First-principles data

When InBNSb (P3m1) is calculated with r2SCAN+rVV10, the mean atomic volume is 17.5 Å^3/atom.
When ScTa3O9 (Pnma) is calculated with r²SCAN, the mean atomic volume is 11.2 Å^3/atom.
When Ca2CdO3 (P-3m1) (on the lattice of Ca2MgO3) is calculated with DD-PBE0, the calculated Eg (direct) is 5.388 eV.
We ran GGA-PBEsol on ZrZnInAl (Pmmm) and found that its formation energy from the elements is -0.39 eV atom⁻¹.
When ZrMoGaC (P3m1) is calculated with r²SCAN, the formation energy from the elements is -0.52 eV atom⁻¹.
We ran r²SCAN on Mo5CoPd3Pt (Pmm2) and found that its crystallographic density Dx is 11.91 g/cc, its ⟨dNN⟩ is 2.641 angstrom, its a-axis length is 2.701 angstrom, its b is 4.037 angstrom, its c is 13.47 angstrom and its mean bond length between the Mo site and its 12 nearest neighbours is 2.751 angstrom.
We ran revTPSS on SrPbSn2O6 (P4/nbm) (remark: doubtful: it includes the strain energy of another functional's geometry) and found that its formation energy from the elements is -1.95 eV atom⁻¹.
We ran r²SCAN on chalcopyrite AgGaS2 (I-42d) (+3% uniaxial strain along [100]) and found that its calculated energy gap is 1.54 eV. Experimentally, unstrained AgGaS2 (chalcopyrite, I-42d) has a band gap of 2.55 eV.